Calculated properties

1. HCHO* dissociation to CH2* + O* on Cl/Ru(0001) with 5.9 Cl atoms/nm², cell cross-section 1.02 nm^2: harmonic transition-state theory on r²SCAN+rVV10//rev-vdW-DF2 (remark: the same calculation in rev-vdW-DF2 missed its lab check on clean surfaces' barriers; any barrier to entering the layer is left out) log10 of the reaction probability per collision from the gas (300 °C, if the layer doesn't block it) -3.8